DFT results

compound & system & theory & remark & mean static relative permittivity at constant strain & clamped static ε$_⊥$, with the long axis at approx. 55° and the twofold axis at approx. 55° to the film normal and the normal within its acute angle & direction-averaged optical permittivity & smallest eigenvalue of the static ε$_r$ tensor at zero strain change & intermediate principal low-frequency dielectric constant at constant strain, ionic plus electronic & highest principal component of the static clamped-strain permittivity \\
\hline
monoclinic (P21/c) ZrO2 with Ce on 6.25% of the cation sites & clamped to the polar phase's (111) plane at -3% biaxial strain, in its own lowest orientation, one quasi-random Zr30Ce2O64 cell & r2SCAN+rVV10 & not checked against measurements & 21.4 & 23.0 & 5.08 & 17.0 & 21.7 & 25.5 \\